First-principles data

## Sn4Ni3 in #12
r2SCAN with spin–orbit coupling + Boltzmann transport results
remark: the same calculation in r2SCAN missed its lab check
phonon-limited electrical resistivity along the a axis at 295 K, ρxx: 21.2 μΩ cm
intrinsic (phonon) resistivity ρyy along b at 295 K: 9.47 μΩ cm
intrinsic (phonon) electrical resistivity ρzz at 295 K: 17.6 μΩ cm
phonon-limited resistivity at 295 K, xz component: 6.53 μΩ cm
average electrical resistivity over crystal directions at 295 K, phonon scattering only: 13.5 μΩ cm

## 3C-SiC in F-43m, Cr on Si's site, 3C polytype, charge +1, spin 1/2, about D2d symmetry, nucleus: Cr with 4 C at 1.89 to 1.90 Å, part of the defect and with the most spin
r2SCAN on HSE06 geometries results
remark: transition-metal guests' couplings missed their lab check; the orbital term is left out, and may be large; in a test radical the isotropic part was over 25% off the all-electron value
⁵³Cr dipolar hyperfine coupling A_dip (A∥ = A_iso + 2A_dip): 19.0 MHz

## reaction Ni(EtCp)2(g) + 37 O3(g) → Ni(s) + 14 CO2(g) + 37 O2(g) + 9 H2O(g)
r2SCAN+rVV10//rev-vdW-DF2 results
remark: this method missed its lab check, putting depositions too far uphill
ΔE_elec of reaction: -142.77 eV
Gibbs reaction energy at 200 °C, all gases at 1 bar each: -157.20 eV
Gibbs reaction energy at 300 °C, all gases at 1 bar each: -160.34 eV
Gibbs reaction energy at 400 °C, all gases at 1 bar each: -163.40 eV

## HfSiO4 in I41/amd, F on O's site next to La on Hf's site, charge -1, spin 1/2, about Cs symmetry, nucleus: Hf with 7 O at 2.07 to 2.22 Å and 1 F at 2.37 Å, 3.31 Å from the atom with the most spin
PBEsol on HSE06 geometries results
remark: this charge is never the stable one; the isotropic part lacks core polarization
Hf-177 isotropic HFCC: 13.2 MHz
dipolar ¹⁷⁷Hf hyperfine coupling constant T (A∥ = a_iso + 2T): 1.32 MHz

## intermediate in the aqueous cleavage of the Si-O bond of Si(CH2SiH3)(OH)2-OSiH3 (a cluster model of a low-k film or a silane's monolayer) by HF2⁻, 3 further explicit waters, etchant at 1 mol/L, associative path; at this point: adduct
ωB97M-V/SMD//B3LYP-D4 results
Wiberg bond index (WBI) for the Si-O bond to the departing group: 0.52
central Si atomic charge (IAO): 1.80 e
leaving O atom charge (IAO): -1.02 e
Wiberg bond order of the new Si–F bond: 0.41

## interstitial chlorine in amorphous indium gallium zinc oxide (In:Ga:Zn = 5:1:6), at a site where it rests at charge -1 as a chloride ion, with Cl bonded to Zn at 2.42 Å, Ga at 2.63 Å, Zn at 2.79 Å, In at 2.84 Å, Fermi level at the conduction band minimum, against ½Cl2
DD-PBE0 results
remark: a learned potential made the glass; not checked against measurements; one site in one model
energy required to form the defect in charge state -1: -1.20 eV

## dissociation of adsorbed SiFI3 into adsorbed SiFI2 and I on Mo/Si-terminated tetragonal MoSi2(110)
rev-vdW-DF2 results
remark: it probably has a faster way to split
Si-I bond length in the transition state (breaking bond): 3.63 angstrom
transition-state imaginary-mode wavenumber with immobile slab atoms, sign dropped: 31 cm^-1
q_Bader(ads) at the TS: -0.72 e
zero-point vibrational energy correction to the forward reaction barrier: -0.01 eV

## amorphous InZnO_x (In/Zn = 1/3), O atom (bonded to 4 Zn; 3.44 Å from the defect) at an O vacancy (charge +2; the missing O was bonded to 1 In and 3 Zn; nearest metals Zn at 2.1 Å, Zn at 2.1 Å, In at 2.5 Å, Zn at 2.8 Å and In at 3.3 Å)
HSE06 on r2SCAN geometries results
remark: such values missed their lab check; a learned potential made the glass
¹⁷O quadrupolar coupling constant C_Q: -1.75 MHz

## zero-bias junction of w-AlN(0001) with O-terminated RuO2(101) on both sides, 8 cation planes thick, rutile RuO2 strained to fit the film, single domain, polarized from bottom to top, with one N moved from the film's outermost layer into the electrode at the top interface, one per 50 Å², neutral cell, planes counted from the interface that the polarization points away from
r2SCAN+rVV10 results
remark: not checked against measurements; an electrode reconstructed
defect-induced band shift in cation layer 7 with respect to the Fermi level: -0.37 eV
defect-induced band shift in cation layer 8 with respect to the Fermi level: -0.44 eV

## gaseous P(NH2)(OtBu)2, name: aminobis(tert-butoxy)phosphine
r2SCAN-D4//ωB97X-D3(BJ) results
remark: not checked against measurements
VIE: 7.90 eV
adiabatic ionisation energy: 6.97 eV

## α-cristobalite SiO2(101) with 4.9 single silanols per nm², band of the Si-O stretch of OH bonded to Hf and Si (mixed with the torsion of OH bonded to Si; 2 modes per cell) at the reacting site before the step Hf-O-H* + SiH(NMe2)3 → Hf-O-SiH(NMe2)2* + HNMe2 (earlier: HfCl4 binds at O-H and loses Cl as HCl, then H2O replaces the grafted group's Cl with OH, releasing HCl (three times)), 1.6 nm² cell
GGA-PBEsol results
remark: not checked against measurements; rough, from few k-points
per-cell infrared absorption intensity summed over x and y in the surface plane: 320 km/mol

## a C dangling bond (backed by three Si, a C adatom over a second-layer C) with P in place of the C near the interface of SiO2 on the polar faces of 4H-SiC, 0.4 Å into the amorphous SiO2 from interface 1, the Si face, (0001), of 4H-SiC against SiO2
HSE results
remark: one site in one model; not checked against measurements
passivation reaction energy (negative if exothermic) exchanging atoms with black P and graphite (Fermi level at mid-gap of 4H-SiC): -2.40 eV